Computed values

## hydroxylated SnO2(110) surface of rutile carrying 4.7 terminal plus 4.7 bridging OH per nm², C atom (in CH4InO; bonded to 3 H and In) of the adsorbed product of the step O-InMe2* + H2O → O-InMe(OH)* + CH4 (earlier: InMe3 binds at O-H and loses Me as CH4), coverage 0.78 per nm²
r²SCAN ΔSCF on r²SCAN+rVV10 geometries results
remark: its lab check passed, but had no case like this; the product may have lower forms
C 1s core ionization energy (relative to the vacuum level of the surface with no adsorbate, calibrated using one experimental peak): 289.82 eV

## Y/Mo co-doped tetragonal HfO2 (P42/nmc) with 12.5% Y and 6.25% Mo on the cation sites, stress-free, one quasi-random Hf26Y4Mo2O64 cell
r²SCAN+rVV10 results
remark: not checked against measurements; the tetragonal cell is distorted, and is tetragonal only on average
shortest cell edge in the pseudocubic setting: 5.083 Å
intermediate edge length of the pseudocubic cell: 5.107 Å
longest pseudocubic lattice constant: 5.190 Å